Calculated properties

Crystal; Symmetry; Case; Theory; Result
Co21Ga1.5Hf0.5B6; Fm-3m; substitutionally disordered alloy; r2SCAN meta-GGA; "average Co–Ga bond length 2.38 Å; average Co–Hf bond length 2.47 Å"
ZnGeAs0.214P1.786; I-42d; random alloy; r2SCAN meta-GGA; "average Zn–As bond length 2.43 Å; average Zn–P bond length 2.36 Å; average Ge–As bond length 2.41 Å; average Ge–P bond length 2.34 Å"
BaMo0.2Sn0.8(PO4)2; C2/m; substitutionally disordered alloy; r2SCAN+U; "average Mo–O bond length 2.03 Å; average Sn–O bond length 2.04 Å"
LaxY1−xNbO4 (x = 0.65); C2/c; substitutionally disordered alloy; r2SCAN meta-GGA; "average La–O bond length 2.49 Å; average Y–O bond length 2.39 Å"